Calculated properties

Q: What does DFT-PBE give for TiVMnCo (space group P4mm)?
A: The C12 is 121.0 GPa, the C13 is 130.9 GPa, the C33 is 317.9 GPa, the C44 is 68.32 GPa, the VRH Poisson's ratio is 0.320 and the polycrystalline longitudinal elastic wave velocity v_l is 6.569 km/s.